First-principles data

With GGA-PBEsol, we obtain for tetragonal Li2PbGeS4 in I-42m (remark: without LO-TO splitting) a maximum zone-center phonon frequency (no LO-TO splitting) of 392 cm⁻¹.

Calculations on cubic TiIrCoAl in F-43m (at 12 GPa) with SevenNet-l3i5 (machine-learned potential) yield a volume per atom of 12.9 Å3/atom.

Calculations on HfZrSnS6 in Cm with rVV10 yield a hole effective mass m_h* harmonically averaged over directions of 0.621 m0, a Hill shear modulus of 20.77 GPa, a VRH Young's modulus of 52.42 GPa, a highest zone-center phonon frequency of the computed cell of 320.4 cm⁻¹, an energy relative to the composition-weighted average of Hf2SnS6 and Zr2SnS6 in their C2/m forms of 0.179 meV per atom and a Poisson's ratio (Voigt–Reuss–Hill average) of 0.262.

Calculations on hexagonal V4AuCuC2 in P-6m2 with SOGGA11 yield an E_f of -0.47 eV atom⁻¹.